DFT results

DFT (LDA) predicts that trigonal BaRhO$_{6}$I(11-20) [No. 149] (5.2 Å film) has a conduction band minimum below the vacuum level of 4.9 eV. HISS gives the (100) face of monoclinic Cs$_{2}$Tl$_{3}$Cl$_{5}$ (cesium thallium chloride) [No. 12] (20.0 Å film) a conduction band minimum below the vacuum level of 2.0 eV. WC gives the (10-10) face of trigonal MgPb$_{2}$Se$_{3}$ (magnesium lead selenide) [No. 164] (7.2 Å film) a conduction band minimum below the vacuum level of 3.8 eV. DFT-PBEsol gives the (010) face of orthorhombic ZnGaSnSb$_{3}$ (zinc gallium tin antimonide) [No. 44] (8.9 Å film) a conduction band minimum below the vacuum level of 4.4 eV.